Relaxed structures from a DFT study of the reaction OH* + NH3 → NH2* + H2O (surface group's replacement) on amorphous InGaZnO4 with 6.9 OH per nm²

They can include metastable forms, forms that only their symmetry keeps from distorting, and reference structures, such as a clean host or a free molecule. Many lattices were held, and may come from another functional. Learned potentials proposed many of the starting structures, and made any amorphous part.

A slab (12 Ga, 17 H, 12 In, 1 N, 55 O and 12 Zn atoms), relaxed in r2SCAN+rVV10 with the first 49 atoms held:
109
Lattice="10.829 0 0 0.3179 10.7511 0 0 0 27.5" pbc="T T F"
H 6.159 1.301 6.038
H 9.985 6.903 6
O 6.706 1.677 6.732
H 1.831 8.44 6.737
O 10.09 6.826 6.95
O 8.868 9.608 7.05
H 6.772 5.285 7.134
O 2.513 8.651 7.381
H 3.297 10.146 7.561
Zn 3.717 7.121 7.902
Zn 6.086 3.032 8.03
O 6.423 4.947 7.963
O 2.601 5.678 8.016
In 7.698 0.346 8.124
Zn 0.766 6.134 8.088
Ga 9.493 8.29 8.071
O 3.888 10.652 8.162
O 5.386 7.717 8.442
O 4.489 2.702 9.114
O 0.259 7.92 9.051
O 1.716 3.176 9.243
Zn 1.709 9.127 9.236
Ga 4.83 9.322 9.173
O 7.258 2.042 9.269
In 2.622 1.39 9.402
H 9.552 5.044 9.396
O 10.501 5.272 9.447
O 6.345 10.305 9.376
O 8.415 7.617 9.45
In 3.377 4.463 9.578
In 6.727 6.307 9.645
O 9.246 10.389 9.787
O 0.994 0.127 9.881
O 3.435 8.629 10.243
In 5.629 1.426 10.6
O 8.09 4.944 10.619
O 4.987 5.459 10.582
Ga 10.218 0.599 10.681
O 9.913 2.411 10.734
Zn 8.079 2.971 10.749
In 10.23 7.105 10.838
In 7.68 9.351 10.783
In 0.573 3.853 10.89
O 3.678 0.929 11.12
O 2.184 5.177 11.183
Zn 4.381 7.154 11.381
O 6.287 7.765 11.385
O 6.467 2.804 11.964
Zn 2.419 8.977 11.968
O 0.561 8.511 11.88
O 6.583 0.073 11.979
O 1.54 2.363 12.127
O 10.403 5.534 12.219
Zn 5.665 4.576 12.299
Ga 8.677 4.973 12.446
O 9.953 0.345 12.528
O 8.765 8.311 12.465
Ga 2.897 1.193 12.875
O 3.302 7.317 12.905
Ga 7.107 7.542 13.083
Ga 10.281 9.336 13.107
O 8.902 3.291 13.219
O 7.177 5.71 13.23
In 2.297 5.427 13.284
O 3.044 10.105 13.331
In 10.752 2.169 13.458
In 6.564 1.277 13.599
O 4.26 4.61 13.676
O 4.46 1.64 13.896
O 6.006 8.476 14.207
Zn 4.097 8.616 14.153
O 1.638 1.334 14.466
O 0.96 4.069 14.541
Ga 4.728 3.236 14.782
O 1.335 6.601 14.839
O 10.812 9.609 14.85
O 6.603 2.95 15.04
Ga 8.412 3.366 15.037
O 7.457 0.055 15.06
Zn 1.884 10.289 15.204
H 1.868 7.292 15.291
O 9.755 2.119 15.477
O 9.118 4.959 15.581
O 8.337 7.972 15.646
Ga 6.995 9.227 15.588
O 2.921 8.683 15.747
Zn 9.234 0.313 15.814
Ga 0.219 5.369 15.767
In 1.476 2.55 16.116
O 3.614 3.165 16.299
Zn 10.29 8.466 16.342
Ga 8.508 6.395 16.599
H 3.418 8.776 16.57
H 3.674 3.938 16.873
O 1.425 0.661 17.037
O 10.339 6.687 16.994
O 5.873 9.315 17.04
O 0.986 4.289 17.209
H 5.595 10.224 17.202
O 10.038 10.09 17.416
H 0.629 0.389 17.527
O 7.211 6.033 17.793
H 6.547 6.732 17.784
H 0.502 4.337 18.039
H 9.345 9.868 18.095
H 7.194 9.161 18.608
N 8.075 9.117 19.125
H 8.253 8.134 19.315
H 7.932 9.57 20.021

A slab (12 Ga, 17 H, 12 In, 1 N, 55 O and 12 Zn atoms), relaxed in r2SCAN+rVV10 with the first 49 atoms held:
109
Lattice="10.829 0 0 0.3179 10.7511 0 0 0 27.5" pbc="T T F"
H 6.159 1.301 6.038
H 9.985 6.903 6
O 6.706 1.677 6.732
H 1.831 8.44 6.737
O 10.09 6.826 6.95
O 8.868 9.608 7.05
H 6.772 5.285 7.134
O 2.513 8.651 7.381
H 3.297 10.146 7.561
Zn 3.717 7.121 7.902
Zn 6.086 3.032 8.03
O 6.423 4.947 7.963
O 2.601 5.678 8.016
In 7.698 0.346 8.124
Zn 0.766 6.134 8.088
Ga 9.493 8.29 8.071
O 3.888 10.652 8.162
O 5.386 7.717 8.442
O 4.489 2.702 9.114
O 0.259 7.92 9.051
O 1.716 3.176 9.243
Zn 1.709 9.127 9.236
Ga 4.83 9.322 9.173
O 7.258 2.042 9.269
In 2.622 1.39 9.402
H 9.552 5.044 9.396
O 10.501 5.272 9.447
O 6.345 10.305 9.376
O 8.415 7.617 9.45
In 3.377 4.463 9.578
In 6.727 6.307 9.645
O 9.246 10.389 9.787
O 0.994 0.127 9.881
O 3.435 8.629 10.243
In 5.629 1.426 10.6
O 8.09 4.944 10.619
O 4.987 5.459 10.582
Ga 10.218 0.599 10.681
O 9.913 2.411 10.734
Zn 8.079 2.971 10.749
In 10.23 7.105 10.838
In 7.68 9.351 10.783
In 0.573 3.853 10.89
O 3.678 0.929 11.12
O 2.184 5.177 11.183
Zn 4.381 7.154 11.381
O 6.287 7.765 11.385
O 6.467 2.804 11.964
Zn 2.419 8.977 11.968
O 0.566 8.509 11.878
O 6.561 0.061 11.993
O 1.552 2.373 12.124
O 10.397 5.538 12.223
Zn 5.629 4.537 12.284
Ga 8.669 4.969 12.444
O 9.948 0.342 12.525
O 8.764 8.306 12.451
Ga 2.923 1.226 12.894
O 3.296 7.313 12.907
Ga 7.115 7.526 13.083
Ga 10.272 9.333 13.084
O 8.92 3.293 13.215
O 7.164 5.694 13.236
In 2.282 5.412 13.277
O 3.084 10.11 13.322
In 10.759 2.171 13.441
In 6.483 1.264 13.621
O 4.214 4.571 13.613
O 4.44 1.734 13.941
Zn 4.103 8.619 14.136
O 5.995 8.381 14.266
O 1.612 1.299 14.446
O 0.962 4.045 14.545
O 1.311 6.588 14.836
O 10.809 9.597 14.833
Ga 4.759 3.357 14.909
Ga 8.424 3.327 15.024
O 7.751 10.744 15.036
O 6.637 2.887 15.057
Zn 1.895 10.263 15.174
H 5.12 5.801 15.289
H 1.871 7.261 15.287
O 9.769 2.084 15.472
O 8.387 7.876 15.516
O 9.135 4.901 15.62
Ga 7.046 9.148 15.599
Zn 9.223 0.283 15.721
O 2.911 8.652 15.731
Ga 0.232 5.327 15.777
O 5.122 5.176 16.029
In 1.461 2.494 16.112
Zn 10.302 8.393 16.246
O 3.55 3.036 16.348
Ga 8.526 6.367 16.581
H 3.356 8.72 16.584
H 5.873 5.463 16.666
H 3.583 3.84 16.885
O 1.375 0.594 17.024
O 10.348 6.662 17.007
O 0.968 4.238 17.218
O 6.15 9.109 17.189
O 9.934 10.019 17.362
H 0.576 0.333 17.507
H 5.909 9.99 17.492
N 7.021 6.096 17.652
H 6.638 6.994 17.949
H 0.488 4.301 18.049
H 9.239 9.928 18.021
H 7.181 5.533 18.48

A slab (12 Ga, 17 H, 12 In, 1 N, 55 O and 12 Zn atoms), relaxed in r2SCAN+rVV10 with the first 49 atoms held:
109
Lattice="10.829 0 0 0.3179 10.7511 0 0 0 27.5" pbc="T T F"
H 6.159 1.301 6.038
H 9.985 6.903 6
O 6.706 1.677 6.732
H 1.831 8.44 6.737
O 10.09 6.826 6.95
O 8.868 9.608 7.05
H 6.772 5.285 7.134
O 2.513 8.651 7.381
H 3.297 10.146 7.561
Zn 3.717 7.121 7.902
Zn 6.086 3.032 8.03
O 6.423 4.947 7.963
O 2.601 5.678 8.016
In 7.698 0.346 8.124
Zn 0.766 6.134 8.088
Ga 9.493 8.29 8.071
O 3.888 10.652 8.162
O 5.386 7.717 8.442
O 4.489 2.702 9.114
O 0.259 7.92 9.051
O 1.716 3.176 9.243
Zn 1.709 9.127 9.236
Ga 4.83 9.322 9.173
O 7.258 2.042 9.269
In 2.622 1.39 9.402
H 9.552 5.044 9.396
O 10.501 5.272 9.447
O 6.345 10.305 9.376
O 8.415 7.617 9.45
In 3.377 4.463 9.578
In 6.727 6.307 9.645
O 9.246 10.389 9.787
O 0.994 0.127 9.881
O 3.435 8.629 10.243
In 5.629 1.426 10.6
O 8.09 4.944 10.619
O 4.987 5.459 10.582
Ga 10.218 0.599 10.681
O 9.913 2.411 10.734
Zn 8.079 2.971 10.749
In 10.23 7.105 10.838
In 7.68 9.351 10.783
In 0.573 3.853 10.89
O 3.678 0.929 11.12
O 2.184 5.177 11.183
Zn 4.381 7.154 11.381
O 6.287 7.765 11.385
O 6.467 2.804 11.964
Zn 2.419 8.977 11.968
O 0.571 8.494 11.887
O 6.604 0.082 11.99
O 1.535 2.355 12.112
O 10.384 5.507 12.216
Zn 5.676 4.581 12.299
O 9.961 0.34 12.532
Ga 8.67 4.914 12.503
O 8.777 8.313 12.462
Ga 2.903 1.193 12.869
O 3.315 7.325 12.909
Ga 7.119 7.54 13.07
Ga 10.293 9.332 13.098
O 7.169 5.715 13.226
O 8.865 3.243 13.332
In 2.308 5.438 13.27
O 3.065 10.096 13.326
In 10.748 2.194 13.445
In 6.607 1.327 13.589
O 4.251 4.618 13.654
O 4.465 1.627 13.878
Zn 4.139 8.617 14.139
O 6.048 8.497 14.21
O 1.65 1.331 14.442
O 1.016 4.091 14.522
Ga 4.708 3.232 14.747
O 1.323 6.66 14.797
O 10.846 9.62 14.847
O 6.57 2.992 14.972
O 7.477 0.124 15.117
Ga 8.43 3.35 15.249
Zn 1.951 10.291 15.174
H 1.892 7.311 15.267
O 9.183 5.051 15.408
O 9.901 2.122 15.509
O 8.394 8.036 15.634
Ga 7.022 9.267 15.589
Zn 9.317 0.317 15.717
Ga 0.248 5.397 15.714
O 2.965 8.682 15.745
In 1.464 2.546 16.088
O 3.606 3.194 16.285
Zn 10.343 8.461 16.313
Ga 8.556 6.421 16.492
H 3.473 8.787 16.56
H 3.577 4.045 16.74
O 1.494 0.661 17.035
O 10.365 6.698 16.995
O 5.947 9.24 17.068
O 0.99 4.314 17.166
H 7.26 2.405 17.342
N 7.928 3.169 17.297
H 5.725 10.122 17.382
O 10.051 10.113 17.407
H 0.706 0.391 17.531
H 7.465 4.029 17.62
O 7.231 5.891 17.611
H 6.636 6.621 17.816
H 8.714 2.959 17.905
H 0.626 4.478 18.04
H 9.362 10.011 18.069

A slab (12 Ga, 17 H, 12 In, 1 N, 55 O and 12 Zn atoms), relaxed in r2SCAN+rVV10 with the first 49 atoms held:
109
Lattice="10.829 0 0 0.3179 10.7511 0 0 0 27.5" pbc="T T F"
H 6.159 1.301 6.038
H 9.985 6.903 6
O 6.706 1.677 6.732
H 1.831 8.44 6.737
O 10.09 6.826 6.95
O 8.868 9.608 7.05
H 6.772 5.285 7.134
O 2.513 8.651 7.381
H 3.297 10.146 7.561
Zn 3.717 7.121 7.902
Zn 6.086 3.032 8.03
O 6.423 4.947 7.963
O 2.601 5.678 8.016
In 7.698 0.346 8.124
Zn 0.766 6.134 8.088
Ga 9.493 8.29 8.071
O 3.888 10.652 8.162
O 5.386 7.717 8.442
O 4.489 2.702 9.114
O 0.259 7.92 9.051
O 1.716 3.176 9.243
Zn 1.709 9.127 9.236
Ga 4.83 9.322 9.173
O 7.258 2.042 9.269
In 2.622 1.39 9.402
H 9.552 5.044 9.396
O 10.501 5.272 9.447
O 6.345 10.305 9.376
O 8.415 7.617 9.45
In 3.377 4.463 9.578
In 6.727 6.307 9.645
O 9.246 10.389 9.787
O 0.994 0.127 9.881
O 3.435 8.629 10.243
In 5.629 1.426 10.6
O 8.09 4.944 10.619
O 4.987 5.459 10.582
Ga 10.218 0.599 10.681
O 9.913 2.411 10.734
Zn 8.079 2.971 10.749
In 10.23 7.105 10.838
In 7.68 9.351 10.783
In 0.573 3.853 10.89
O 3.678 0.929 11.12
O 2.184 5.177 11.183
Zn 4.381 7.154 11.381
O 6.287 7.765 11.385
O 6.467 2.804 11.964
Zn 2.419 8.977 11.968
O 0.57 8.505 11.878
O 6.573 0.069 11.97
O 1.545 2.364 12.125
O 10.397 5.532 12.221
Zn 5.662 4.574 12.288
O 8.776 8.319 12.427
O 9.965 0.348 12.53
Ga 8.671 4.971 12.451
Ga 2.895 1.195 12.873
O 3.3 7.316 12.909
Ga 7.132 7.563 13.113
Ga 10.281 9.336 13.085
O 8.893 3.276 13.2
O 7.165 5.719 13.228
In 2.298 5.429 13.291
O 3.03 10.107 13.336
In 10.756 2.187 13.451
In 6.543 1.267 13.583
O 4.278 4.624 13.69
O 4.445 1.648 13.898
O 5.985 8.534 14.196
Zn 4.087 8.616 14.153
O 1.637 1.34 14.473
O 0.972 4.079 14.535
Ga 4.739 3.24 14.792
O 1.302 6.613 14.833
O 10.817 9.604 14.838
O 7.484 0.053 15.009
O 6.602 2.897 15.027
Ga 8.398 3.339 15.021
Zn 1.879 10.297 15.191
H 1.841 7.297 15.288
O 8.36 7.886 15.326
H 6.312 5.62 15.362
O 9.768 2.113 15.47
O 9.139 4.905 15.544
Ga 7.08 9.203 15.531
Zn 9.271 0.305 15.727
Ga 0.173 5.378 15.762
O 2.905 8.696 15.751
In 1.485 2.581 16.102
Zn 10.215 8.362 16.192
O 3.621 3.189 16.308
O 6.513 5.726 16.302
Ga 8.271 6.343 16.419
H 3.326 8.74 16.616
H 3.684 3.998 16.831
O 10.202 6.655 16.946
O 1.386 0.686 17.04
O 0.981 4.309 17.209
O 6.421 9.268 17.247
O 9.83 9.981 17.349
H 6.143 10.16 17.48
H 0.614 0.457 17.576
H 9.035 9.919 17.888
H 0.46 4.333 18.017
H 7.21 7.857 18.182
N 7.735 6.979 18.322
H 7.099 6.303 18.731
H 8.531 7.133 18.93

A slab (12 Ga, 17 H, 12 In, 1 N, 55 O and 12 Zn atoms), relaxed in r2SCAN+rVV10 with the first 49 atoms held:
109
Lattice="10.829 0 0 0.3179 10.7511 0 0 0 27.5" pbc="T T F"
H 6.159 1.301 6.038
H 9.985 6.903 6
O 6.706 1.677 6.732
H 1.832 8.44 6.737
O 10.09 6.826 6.95
O 8.868 9.608 7.05
H 6.772 5.285 7.134
O 2.513 8.651 7.381
H 3.297 10.146 7.561
Zn 3.717 7.121 7.902
Zn 6.086 3.032 8.03
O 6.423 4.947 7.963
O 2.601 5.678 8.016
In 7.698 0.346 8.124
Zn 0.766 6.134 8.088
Ga 9.493 8.29 8.071
O 3.888 10.652 8.162
O 5.386 7.717 8.442
O 4.489 2.702 9.114
O 0.259 7.92 9.051
O 1.716 3.176 9.243
Zn 1.709 9.127 9.236
Ga 4.83 9.322 9.173
O 7.258 2.042 9.269
In 2.622 1.39 9.402
H 9.552 5.044 9.396
O 10.501 5.272 9.447
O 8.415 7.617 9.45
O 6.345 10.305 9.376
In 3.377 4.463 9.578
In 6.727 6.307 9.645
O 9.246 10.39 9.787
O 0.994 0.127 9.881
O 3.435 8.628 10.243
In 5.629 1.426 10.6
O 8.09 4.944 10.619
O 4.987 5.459 10.582
Ga 10.218 0.599 10.681
O 9.913 2.411 10.734
Zn 8.079 2.971 10.749
In 10.23 7.105 10.838
In 7.68 9.351 10.783
In 0.573 3.853 10.89
O 3.678 0.929 11.12
O 2.184 5.177 11.183
Zn 4.381 7.154 11.381
O 6.286 7.765 11.385
O 6.467 2.804 11.964
Zn 2.419 8.978 11.968
O 0.569 8.496 11.888
O 6.604 0.081 11.989
O 1.536 2.356 12.11
O 10.383 5.509 12.215
Zn 5.675 4.579 12.3
O 9.961 0.339 12.533
Ga 8.669 4.916 12.5
O 8.774 8.311 12.477
Ga 2.904 1.192 12.87
O 3.32 7.327 12.91
Ga 7.111 7.536 13.065
Ga 10.294 9.332 13.104
O 7.168 5.714 13.225
O 8.868 3.25 13.336
In 2.311 5.44 13.271
O 3.069 10.096 13.324
In 10.749 2.194 13.443
In 6.613 1.328 13.589
O 4.252 4.615 13.654
O 4.469 1.625 13.877
Zn 4.145 8.622 14.142
O 6.058 8.479 14.225
O 1.65 1.328 14.439
O 1.012 4.094 14.52
Ga 4.711 3.23 14.747
O 1.328 6.66 14.798
O 10.838 9.607 14.857
O 6.573 2.994 14.972
O 7.486 0.118 15.106
Zn 1.952 10.288 15.179
Ga 8.434 3.354 15.254
H 1.891 7.313 15.27
O 9.176 5.061 15.432
O 9.908 2.121 15.5
Ga 6.988 9.29 15.615
Zn 9.32 0.316 15.715
Ga 0.249 5.402 15.716
O 2.971 8.685 15.747
O 8.352 8.071 15.81
In 1.463 2.546 16.084
O 3.606 3.191 16.283
Zn 10.334 8.476 16.354
H 3.509 8.818 16.541
Ga 8.568 6.412 16.559
H 3.575 4.042 16.739
O 1.502 0.665 17.033
O 10.386 6.701 17.007
O 5.793 9.399 16.994
O 0.991 4.312 17.163
H 5.565 10.31 17.205
H 7.271 2.355 17.322
N 7.948 3.111 17.296
O 10.077 10.149 17.423
H 0.714 0.395 17.531
H 7.504 3.967 17.655
O 7.288 5.807 17.697
H 8.741 2.867 17.881
H 0.633 4.477 18.04
H 6.677 6.504 17.953
H 9.388 10.054 18.087

A slab (12 Ga, 17 H, 12 In, 1 N, 55 O and 12 Zn atoms), relaxed in r2SCAN+rVV10 with the first 49 atoms held:
109
Lattice="10.829 0 0 0.3179 10.7511 0 0 0 27.5" pbc="T T F"
H 6.159 1.301 6.038
H 9.985 6.903 6
O 6.706 1.677 6.732
H 1.831 8.44 6.737
O 10.09 6.826 6.95
O 8.868 9.608 7.05
H 6.772 5.285 7.134
O 2.513 8.651 7.381
H 3.297 10.146 7.561
Zn 3.717 7.121 7.902
Zn 6.086 3.032 8.03
O 6.423 4.947 7.963
O 2.601 5.678 8.016
In 7.698 0.346 8.124
Zn 0.766 6.134 8.088
Ga 9.493 8.29 8.071
O 3.888 10.652 8.162
O 5.386 7.717 8.442
O 4.489 2.702 9.114
O 0.259 7.92 9.051
O 1.716 3.176 9.243
Zn 1.709 9.127 9.236
Ga 4.83 9.322 9.173
O 7.258 2.042 9.269
In 2.622 1.39 9.402
H 9.552 5.044 9.396
O 10.501 5.272 9.447
O 6.345 10.305 9.376
O 8.415 7.617 9.45
In 3.377 4.463 9.578
In 6.727 6.307 9.645
O 9.246 10.389 9.787
O 0.994 0.127 9.881
O 3.435 8.629 10.243
In 5.629 1.426 10.6
O 8.09 4.944 10.619
O 4.987 5.459 10.582
Ga 10.218 0.599 10.681
O 9.913 2.411 10.734
Zn 8.079 2.971 10.749
In 10.23 7.105 10.838
In 7.68 9.351 10.783
In 0.573 3.853 10.89
O 3.678 0.929 11.12
O 2.184 5.177 11.183
Zn 4.381 7.154 11.381
O 6.287 7.765 11.385
O 6.467 2.804 11.964
Zn 2.419 8.977 11.968
O 0.571 8.493 11.888
O 6.606 0.083 11.988
O 1.536 2.355 12.11
O 10.382 5.507 12.216
Zn 5.674 4.58 12.3
O 9.961 0.339 12.532
Ga 8.668 4.915 12.502
O 8.776 8.312 12.467
Ga 2.903 1.193 12.869
O 3.319 7.326 12.911
Ga 7.116 7.539 13.069
Ga 10.294 9.331 13.099
O 7.167 5.715 13.226
O 8.864 3.245 13.333
In 2.31 5.439 13.271
O 3.064 10.097 13.325
In 10.748 2.197 13.442
In 6.611 1.329 13.587
O 4.251 4.614 13.655
O 4.467 1.624 13.879
Zn 4.142 8.622 14.14
O 6.052 8.493 14.213
O 1.649 1.331 14.44
O 1.012 4.093 14.518
Ga 4.707 3.229 14.749
O 1.324 6.661 14.797
O 10.843 9.613 14.85
O 6.57 2.993 14.974
O 7.482 0.124 15.108
Zn 1.949 10.291 15.175
Ga 8.43 3.351 15.251
H 1.891 7.311 15.268
O 9.179 5.055 15.416
O 9.904 2.123 15.505
Ga 7.009 9.279 15.597
Zn 9.32 0.317 15.709
Ga 0.246 5.399 15.713
O 8.378 8.049 15.696
O 2.968 8.685 15.746
In 1.457 2.545 16.087
O 3.601 3.192 16.284
Zn 10.34 8.467 16.33
Ga 8.558 6.418 16.515
H 3.487 8.8 16.553
H 3.57 4.043 16.737
O 1.49 0.661 17.034
O 10.37 6.699 16.999
O 5.89 9.31 17.041
O 0.987 4.313 17.163
H 7.267 2.383 17.336
N 7.937 3.145 17.298
H 5.657 10.206 17.306
O 10.057 10.129 17.409
H 0.701 0.391 17.529
H 7.48 4.003 17.633
O 7.251 5.857 17.642
H 8.726 2.925 17.897
H 6.646 6.573 17.866
H 0.622 4.477 18.038
H 9.366 10.03 18.072

A slab (12 Ga, 15 H, 12 In, 1 N, 54 O and 12 Zn atoms), relaxed in r2SCAN+rVV10 with the first 49 atoms held:
106
Lattice="10.829 0 0 0.3179 10.7511 0 0 0 27.5" pbc="T T F"
H 6.159 1.301 6.038
H 9.985 6.903 6
O 6.706 1.677 6.732
H 1.831 8.44 6.737
O 10.09 6.826 6.95
O 8.868 9.608 7.05
H 6.772 5.285 7.134
O 2.513 8.651 7.381
H 3.297 10.146 7.561
Zn 3.717 7.121 7.902
Zn 6.086 3.032 8.03
O 6.423 4.947 7.963
O 2.601 5.678 8.016
In 7.698 0.346 8.124
Zn 0.766 6.134 8.088
Ga 9.493 8.29 8.071
O 3.888 10.652 8.162
O 5.386 7.717 8.442
O 4.489 2.702 9.114
O 0.259 7.92 9.051
O 1.716 3.176 9.243
Zn 1.709 9.127 9.236
Ga 4.83 9.322 9.173
O 7.258 2.042 9.269
In 2.622 1.39 9.402
H 9.552 5.044 9.396
O 10.501 5.272 9.447
O 6.345 10.305 9.376
O 8.415 7.617 9.45
In 3.377 4.463 9.578
In 6.727 6.307 9.645
O 9.246 10.389 9.787
O 0.994 0.127 9.881
O 3.435 8.629 10.243
In 5.629 1.426 10.6
O 8.09 4.944 10.619
O 4.987 5.459 10.582
Ga 10.218 0.599 10.681
O 9.913 2.411 10.734
Zn 8.079 2.971 10.749
In 10.23 7.105 10.838
In 7.68 9.351 10.783
In 0.573 3.853 10.89
O 3.678 0.929 11.12
O 2.184 5.177 11.183
Zn 4.381 7.154 11.381
O 6.287 7.765 11.385
O 6.467 2.804 11.964
Zn 2.419 8.977 11.968
O 0.564 8.508 11.882
O 6.585 0.074 11.977
O 1.541 2.363 12.125
O 10.406 5.535 12.22
Zn 5.665 4.575 12.295
Ga 8.677 4.977 12.443
O 9.957 0.345 12.531
O 8.768 8.311 12.458
Ga 2.895 1.195 12.874
O 3.295 7.319 12.904
Ga 7.109 7.542 13.09
Ga 10.281 9.335 13.1
O 8.902 3.288 13.201
O 7.175 5.709 13.224
In 2.288 5.437 13.285
O 3.038 10.108 13.332
In 10.754 2.178 13.455
In 6.542 1.264 13.603
O 4.255 4.617 13.667
O 4.449 1.653 13.9
O 5.994 8.49 14.188
Zn 4.089 8.613 14.158
O 1.633 1.337 14.47
O 0.961 4.079 14.538
Ga 4.733 3.253 14.78
O 1.302 6.621 14.837
O 10.804 9.614 14.854
O 6.602 2.937 15.036
Ga 8.403 3.367 15.013
O 7.438 0.041 15.064
Zn 1.896 10.293 15.207
H 1.85 7.29 15.305
O 9.748 2.123 15.469
O 9.115 4.958 15.544
O 8.324 7.936 15.568
Ga 6.98 9.204 15.589
Zn 9.233 0.313 15.737
Ga 0.19 5.377 15.76
O 2.923 8.691 15.757
In 1.493 2.571 16.107
O 3.621 3.198 16.3
Zn 10.238 8.422 16.276
Ga 8.435 6.37 16.573
H 3.449 8.797 16.562
H 3.67 3.999 16.837
O 1.415 0.684 17.039
O 10.279 6.676 16.994
O 5.881 9.249 17.043
O 0.979 4.306 17.198
H 5.788 10.141 17.392
O 9.969 10.071 17.381
H 0.624 0.432 17.54
N 6.925 5.979 17.552
H 6.439 6.822 17.845
H 0.518 4.367 18.04
H 9.302 10.01 18.072
H 7.066 5.399 18.37

A slab (12 Ga, 15 H, 12 In, 1 N, 54 O and 12 Zn atoms), relaxed in r2SCAN+rVV10 with the first 49 atoms held:
106
Lattice="10.829 0 0 0.3179 10.7511 0 0 0 27.5" pbc="T T F"
H 6.159 1.301 6.038
H 9.985 6.903 6
O 6.706 1.677 6.732
H 1.831 8.44 6.737
O 10.09 6.826 6.95
O 8.868 9.608 7.05
H 6.772 5.285 7.134
O 2.513 8.651 7.381
H 3.297 10.146 7.561
Zn 3.717 7.121 7.902
Zn 6.086 3.032 8.03
O 6.423 4.947 7.963
O 2.601 5.678 8.016
In 7.698 0.346 8.124
Zn 0.766 6.134 8.088
Ga 9.493 8.29 8.071
O 3.888 10.652 8.162
O 5.386 7.717 8.442
O 4.489 2.702 9.114
O 0.259 7.92 9.051
O 1.716 3.176 9.243
Zn 1.709 9.127 9.236
Ga 4.83 9.322 9.173
O 7.258 2.042 9.269
In 2.622 1.39 9.402
H 9.552 5.044 9.396
O 10.501 5.272 9.447
O 6.345 10.305 9.376
O 8.415 7.617 9.45
In 3.377 4.463 9.578
In 6.727 6.307 9.645
O 9.246 10.389 9.787
O 0.994 0.127 9.881
O 3.435 8.629 10.243
In 5.629 1.426 10.6
O 8.09 4.944 10.619
O 4.987 5.459 10.582
Ga 10.218 0.599 10.681
O 9.913 2.411 10.734
Zn 8.079 2.971 10.749
In 10.23 7.105 10.838
In 7.68 9.351 10.783
In 0.573 3.853 10.89
O 3.678 0.929 11.12
O 2.184 5.177 11.183
Zn 4.381 7.154 11.381
O 6.287 7.765 11.385
O 6.467 2.804 11.964
Zn 2.419 8.977 11.968
O 0.561 8.509 11.884
O 6.586 0.075 11.98
O 1.541 2.361 12.122
O 10.405 5.536 12.219
Zn 5.666 4.574 12.295
Ga 8.678 4.977 12.443
O 9.954 0.343 12.531
O 8.764 8.309 12.472
Ga 2.894 1.192 12.873
O 3.299 7.32 12.903
Ga 7.101 7.54 13.082
Ga 10.282 9.334 13.107
O 8.9 3.289 13.203
O 7.175 5.708 13.225
In 2.291 5.436 13.284
O 3.046 10.106 13.329
In 10.754 2.177 13.452
In 6.548 1.266 13.609
O 4.258 4.619 13.669
O 4.452 1.648 13.898
O 6.006 8.465 14.207
Zn 4.096 8.614 14.161
O 1.63 1.33 14.464
O 0.953 4.075 14.532
Ga 4.724 3.247 14.776
O 1.327 6.611 14.839
O 10.799 9.609 14.862
O 6.6 2.953 15.047
Ga 8.41 3.375 15.016
O 7.431 0.041 15.075
Zn 1.9 10.286 15.211
H 1.867 7.287 15.307
O 9.749 2.122 15.468
O 9.111 4.97 15.553
Ga 6.949 9.217 15.623
Zn 9.228 0.31 15.746
O 8.308 7.981 15.734
Ga 0.198 5.38 15.759
O 2.932 8.689 15.758
In 1.473 2.559 16.107
O 3.607 3.21 16.294
Zn 10.247 8.44 16.32
H 3.491 8.83 16.537
Ga 8.462 6.361 16.644
H 3.588 4.043 16.782
O 1.427 0.675 17.034
O 10.313 6.678 16.992
O 5.715 9.326 16.963
O 0.985 4.301 17.192
H 5.667 10.206 17.349
O 10.019 10.108 17.4
H 0.638 0.413 17.535
H 6.778 5.005 17.809
N 7.161 5.94 17.866
H 6.398 6.606 17.902
H 0.532 4.371 18.039
H 9.378 10.052 18.114
